Compound & Symmetry & Case & Method & Remark & E(+4/+3) - E_VBM [eV] \\
\hline
HfO2 & Pca2_1 & nickel interstitial & G0W0 from r2SCAN + r2SCAN relaxation energies & a lower state may be missing; less sure for a partly filled d or f shell; an unsure finite-size correction; the carriers may be the host's own; a charge may not be stable; the host's gap may be too narrow; not converged with the cell's size; not checked against measurements & 0.73 \\